With HSE06, we obtain for Pd2Cd3 in P-3m1 a lowest optical phonon at the zone centre (negative if imaginary) of 80.90 cm⁻¹. With PBEsol, we obtain for LaZnSi in I41md a phonon-limited resistivity at 300 K of 116.0 μΩ cm. With MACE-MPA-0 (machine-learned potential), we obtain for Ga3AlAsP3 in Pm a formation energy of -0.45 eV per atom. Calculations on ordered Rb0.75Na0.25I in Cmmm with r2SCAN yield a density of 3.517 g/cm³, a mean distance to the nearest neighbour of 3.502 Å, a lattice constant a of 10.20 Å, a lattice constant b of 14.37 Å, a lattice constant c of 5.071 Å and a mean distance from the Na site to its 6 nearest neighbours of 3.424 Å. With HSE12s, we obtain for KRbBr2F2 in I4mm a calculated band gap of 3.51 eV. Calculations on Mo3Ru in Immm with PBEsol yield a formation energy of 0.13 eV per atom. Calculations on GaNbO4 in F-43m with r2SCAN yield a lowest optical phonon at the zone centre (negative if imaginary) of 11.44 cm⁻¹, a mean electronic relative permittivity of 2.351, a long-wavelength refractive index (mean over directions) of 1.533 and a birefringence (extraordinary less ordinary index) of 0.000. Experimentally, Zn2TiO4 (cubic inverse spinel, Fd-3m) has an optical gap of 3.44 eV (direct Tauc plot, phase assigned within multiphase powder, diffuse reflectance Tauc plot). Calculations on Zn2TiO4 in Imma with HSE12s+SOC yield a calculated band gap of 3.57 eV. Calculations on Y3Ru2Au in P4/mmm with r2SCAN+rVV10 (remark: doubtful) yield a density of states within about 0.2 eV of the Fermi level of 0.508 states/eV per atom. With PET-MAD-S 1.6 (machine-learned potential), we obtain for MgZnO2 in I41/amd a volume of 9.5 Å³ per atom. Calculations on IrPtCu2Al4 in P3m1 with HISS+SOC yield a calculated band gap of 0.00 eV. Calculations on HfZrTaN3 in C2/c with PET-OMAD-S (machine-learned potential) yield a highest zone-centre vibration of the computed cell of 572.7 cm⁻¹. With PBEsol, we obtain for ZrRuNiSi2 in I-4m2 a formation energy of -0.84 eV per atom. Calculations on Al5AgSe8 in F-43m with PBEsol yield a birefringence (extraordinary less ordinary index) of 0.000. With r2SCAN, we obtain for Ca2MgTe3 in P-3m1 a calculated smallest direct gap of 2.925 eV. Calculations on CuPb2As3 in Cc ((010)-plane biaxial strain: +1.5%) with r2SCAN yield a lattice constant a of 7.527 Å, a lattice constant b of 12.65 Å, a lattice constant c of 7.500 Å, a density of 6.957 g/cm³, a mean distance to the nearest neighbour of 2.508 Å and a shortest distance from As to its first shell of neighbours of 2.374 Å.